Computed values

formula; space group; case; functional; remark; result
ScInNa2Se4; I-4; same cell size and shape as Na2InGaSe4; HSE06; -; calculated band gap 3.25 eV
PtNbTa; Fmmm; same cell size and shape as TaNbNi; rev-vdW-DF2; -; density of states within about 0.2 eV of the Fermi level 0.819 states/eV per atom
W4C3; R-3m; -; HSE12+SOC; -; volume 11.2 Å³/atom
ScAlN2; Pca21; -; r²SCAN; -; hole mass (harmonic mean over directions) 0.751 m_e
C5H13Cl3N2Zn; P21; at 2 GPa; HSE06+D3; -; calculated band gap 6.84 eV
Be4KAs2P; C2/m; -; SevenNet-0 (machine-learned potential); without LO-TO splitting; top optical phonon 536 cm-1
CrO2Cl2; P21; at 1 GPa; HSE06+D3; -; volume 20.6 Å³/atom
C14H14B2N2O12Pt; P-1; at 4.5 GPa; rVV10; doubtful: the cell isn't fully relaxed; calculated band gap 1.18 eV